DFT results

We ran r2SCAN ΔSCF on r2SCAN+rVV10 geometries on a C atom (bonded to F and 2 C, and to Hf of the surface) of intact adsorbed hexafluorobutadiene on clean monoclinic HfO2(001) surface (adsorbate coverage of 0.95 per nm²) (remark: its lab check passed, but had no case like this; the surface is metastable, as it has a lower form; at best metastable, as a reacted form is lower; a bond of the surface opens) and found that its C 1s core-level binding energy (CLBE, from the surface's pre-adsorption vacuum level, aligned to one measured peak) is 291.91 eV.